First-principles data

| Compound | Case | Theory | Remark | Energy of the segregated solute minus that of the solute on a substitutional site in bulk Mo [eV] |
|---|---|---|---|---|
| F at the bcc-Mo Σ17 (530)[001] symmetric tilt grain boundary | minimum-energy interstitial configuration, one solute per 0.87 nm² | r2SCAN | this method missed its lab check | -2.38 |